Simulation summary

Formula & Space group & Case & Theory & Remark & Result & measured \\
\hline
a free-standing (0001) film of 2 cation layers cut from wurtzite (P63mc) AlN & - & 2×2 cell, with 3 × (F⁻ added on the positive face and H⁺ added on the negative face) per 33 Å² cell & PBEsol on r²SCAN+rVV10 geometries & not checked against measurements & surface energy per unit area (mean of both faces, relative to the crystal and free HF at 0 K) -0.11 J/m^2; relative energy (bulk P63mc wurtzite plus free HF at 0 K set to zero) -55.8 meV per cation & - \\
TiN & #225 & (112) surface, unreconstructed stepped surface off Ti-terminated (111), next-to-lowest-energy edge termination in PBEsol with chemical potentials midway between the pure-element limits, lowest-CN atom Ti with 3 neighbours, 0.33 extra N atoms per step period beyond the bulk and terrace stoichiometry & LDA on rescaled PBEsol geometries & not checked against measurements & surface energy per unit area (chemical potentials midway between the pure elements' limits) 3.68 J/m^2 & - \\
a free-standing (210) film of 8 cation layers cut from antipolar orthorhombic (Pbca) ZrO2 & - & indexed on a 10.1 × 5.3 × 5.1 Å cell, with 3 H2O taken up on each face per 74 Å² cell & one-shot HSE06 on r²SCAN+rVV10 orbitals and geometries & the same calculation in r2SCAN+rVV10 missed its lab check & surface energy per unit area (mean of both faces, relative to the crystal and free H2O at 0 K) 0.43 J/m^2; ΔE_ads per H2O vs. the bare slab (exothermic if negative) -1.658 eV & - \\
a free-standing (100) film of 6 cation layers cut from cubic (fluorite, Fm-3m) CeO2 & - & with 1 × (O replaced by 2 F) on each face per 29 Å² cell & r²SCAN on r²SCAN+rVV10 geometries & not checked against measurements & surface energy per unit area (mean of both faces, relative to the crystal and free HF and H2O at 0 K) 0.20 J/m^2; energy relative to the bulk cubic (fluorite, Fm-3m) phase and free HF and H2O at 0 K 62.6 meV per cation; substitution energy per O replaced with 2 F, relative to the clean slab, with HF as reactant and H2O as by-product (negative if exothermic) -2.701 eV; unsigned vacuum potential jump ΔV_vac between opposite faces 0.01 eV & - \\
isolated slab with 6 metal-atom layers built from bulk antipolar Pbca Hf0.5Zr0.5O2 in the (010) orientation & - & hkl relative to a 10.0 Å × 5.2 Å × 5.1 Å cell, alternating Hf and Zr cation planes, each surface covered with 2 HF per 51 Å² cell & one-shot HSE06 on r²SCAN+rVV10 orbitals and geometries & not checked against measurements & surface energy per unit area (mean of both faces, relative to the crystal and free HF at 0 K) 0.10 J/m^2; energy with respect to the bulk monoclinic (P21/c) phase and isolated HF at 0 K 81.4 meV per cation; E_rel of the parent crystal (reference: bulk monoclinic P21/c) 54.8 meV per cation & - \\
a free-standing (211) film of 5 cation layers cut from antipolar orthorhombic (Pbca) HfO2 & - & indexed on a 10.0 × 5.2 × 5.0 Å cell, with 4 × (O replaced by NH) on each face per 89 Å² cell & PBEsol on r²SCAN+rVV10 geometries & not checked against measurements & surface energy per unit area (mean of both faces, relative to the crystal and free NH3 and H2O at 0 K) 1.98 J/m^2; ΔE vs. bulk m-phase (P21/c) and free NH3 and H2O at 0 K 594.2 meV per cation; E_rel of the parent crystal (reference: bulk monoclinic P21/c) 42.3 meV per cation; reaction energy ΔE per replacement of O with NH on the pristine film, consuming NH3 and releasing H2O (negative if favourable) 0.947 eV & - \\
Pt & #225 & (553) surface, vicinal to (111), no surface reconstruction & LDA on rescaled PBEsol geometries & not checked against measurements & surface energy per unit area 2.14 J/m^2 & Pt (Fm-3m): mean surface energy = 2.28 J/m² (at the melting point) \\
Co & #194 & (10-12) surface, vicinal, unreconstructed, terrace plane: (10-11), terrace termination: short d_12, edge termination: 2nd lowest PBEsol energy, min. CN: 7 (Co) & DFT (PBEsol) & not checked against measurements & surface energy per unit area 3.03 J/m^2 & Co (phase not stated): mean surface energy = 2.282 J/m² (high temperature, printed temperature unit doubtful) \\
unsupported (11-20)-oriented slab of 9 cation layers from the P-3m1 hexagonal polymorph of La2O3 & - & indices based on a 3.9 × 3.9 × 6.1 Å unit cell, bare surfaces & PBEsol on r²SCAN+rVV10 geometries & not checked against measurements & surface energy per unit area (mean of both faces) 1.07 J/m^2; energy relative to bulk hexagonal (P-3m1) phase 307.7 meV per cation; unsigned vacuum potential jump ΔV_vac between opposite faces 0.00 eV & - \\
Ni & Fm-3m & (111) surface, unreconstructed & DFT (PBEsol) & not checked against measurements & surface energy per unit area 2.30 J/m^2 & Ni (Fm-3m): mean surface energy = 2.28 J/m² (crystal-vapor) \\
a free-standing (110) film of 4 cation layers cut from rutile (P42/mnm) GeO2 & - & 2×1 cell, with 2 HF taken up on each face per 36 Å² cell & r²SCAN+rVV10 & not checked against measurements & surface energy per unit area (mean of both faces, relative to the crystal and free HF at 0 K) -0.17 J/m^2; E_rel (refs. bulk P42/mnm rutile and free HF, 0 K) -48.8 meV per cation; ΔE_ads per HF vs. the bare slab (exothermic if negative) -1.785 eV & - \\
W & #229 & (312) surface, vicinal to (211), no surface reconstruction & r²SCAN+rVV10 on rescaled PBEsol geometries & not checked against measurements & surface energy per unit area 4.18 J/m^2 & W (Im-3m): mean surface energy = 2.9 J/m² \\
MoSi2 & - & (3 3 -2)-oriented surface, C11b-type, unreconstructed (110) vicinal, most stable edge termination (PBEsol, chemical potentials at midpoint), lowest-coordinated atom Si (CN = 5), Si-rich by 1 atom per step period relative to stoichiometry & RPBE on rescaled PBEsol geometries & not checked against measurements & surface energy per unit area (chemical potentials midway between the pure elements' limits) 2.03 J/m^2 & - \\
Ir & Fm-3m & (5 3 -1) surface, unreconstructed, vicinal to (110) & LDA on rescaled PBEsol geometries & not checked against measurements & surface energy per unit area 3.61 J/m^2 & - \\
unsupported 10-cation-layer (110) film of zinc-blende ZnO (space group F-43m) & - & indexed with a = 4.5 Å, b = 4.5 Å, c = 4.5 Å, (2×2) slab, each surface with 6 adsorbed H2O per 58 Å² & LDA on r²SCAN+rVV10 geometries & the same calculation in r2SCAN+rVV10 missed its lab check & surface energy per unit area (mean of both faces, relative to the crystal and free H2O at 0 K) -1.10 J/m^2; ΔE_ads per H2O vs. the bare slab (exothermic if negative) -1.395 eV & - \\
free-standing β-Ga2O3 (-201) slab (C2/m phase) with 6 cation layers & - & (2×1) cell, each of the two faces with 2 × O adsorbed as peroxide per 45 Å² cell, indexed on a 12.2 × 3.0 × 5.8 Å cell & LDA on r²SCAN+rVV10 geometries & not checked against measurements & surface energy per unit area (mean of both faces, relative to the crystal and free O2 at 0 K) 2.03 J/m^2; E_rel (ref. bulk β C2/m + free O2, T = 0 K) 474.4 meV per cation; reaction energy per O added to the bare film as a peroxide from O2 (negative if favourable) 1.342 eV; unsigned vacuum potential jump ΔV_vac between opposite faces 0.00 eV & - \\